Simulation summary

At the DFT-r2SCAN level, C migration by the vacancy mechanism in α-quartz GeO2 (space group P3121) (path: the lowest for long-range travel along one line, on O's site, paired with a vacancy of O, charge -2) (remark: a rival form or path lies close; not checked against measurements) shows a migration barrier at a hydrostatic volumetric strain of -1.5% of 2.811 eV, a migration barrier at a hydrostatic volumetric strain of +1.5% of 2.722 eV, a hopping barrier for (001) biaxial strain of -2% of 2.940 eV, a hopping barrier for (001) biaxial strain of +2% of 2.611 eV, a migration energy at -1% strain under uniaxial stress along [100], most favorable orientation of 2.801 eV and a migration energy at +1% strain under uniaxial stress along [100], most favorable orientation of 2.694 eV.